single layer of In2S3 adopting an α-In2Se3-type lattice, at +1% biaxial strain, uniform polarization reversal at fixed lattice, starting with the fourfold metal below and sixfold above, s is the path length over all atoms
functional: r²SCAN+rVV10
remark: not checked against measurements
height of the middle anion above the metals' mean at s = 2.17 Å: 0.06 Å
height of the middle anion above the metals' mean at s = 2.45 Å: 0.00 Å